Simulation summary

compound & case & method & remark & ΔBE(C 1s) vs. C bonded to 3 H and N in SiH(NMe2)3(g) [eV] & C 1s core-electron binding-energy shift excluding final-state relaxation, relative to C coordinated by 3 H and N in gas-phase SiH(NMe₂)₃ [eV] & final-state (screening) part of the C 1s shift (relative to C bonded to 3 H and N in gaseous SiH(NMe2)3) [eV] \\
\hline
amorphous SiO$_{2}$ surface with OH at an areal density of 4.1 nm⁻² & C atom (in a molecule with no bond to the surface; bonded to 3 H and N; one of 6 alike) of intact adsorbed SiH(NMe2)3, θ = 0.69 nm⁻² & r²SCAN ΔSCF on r²SCAN+rVV10 geometries & not checked against measurements; one small patch, and a learned potential made the glass; the surface is metastable, as it has a lower form & -0.06 & 0.83 & -0.89 \\